First-principles data

Compound  Case  Method  Remark  Result
isolated slab with 8 metal-atom layers built from bulk non-polar Pbcn ZrO2 in the (101) orientation  bare slab, Miller indices for a 5.0 × 5.6 × 5.2 Å cell  r2SCAN on r2SCAN+rVV10 geometries  not checked against measurements  energy of the parent bulk crystal relative to the bulk monoclinic (P21/c) phase 125.9 meV per cation
monoclinic Hf0.5Zr0.5O2, space group P21/c, doped with erbium (6.25% of cation sites) and containing 1.56% compensating oxygen vacancies  fully relaxed, single Hf15Zr15Er2O63 SQS  r2SCAN  -  mean static dielectric constant at fixed strain 18.5; lowest eigenvalue of the clamped static dielectric tensor 15.7; intermediate principal value of the clamped static dielectric tensor 19.1; largest principal static relative permittivity ε^S 20.6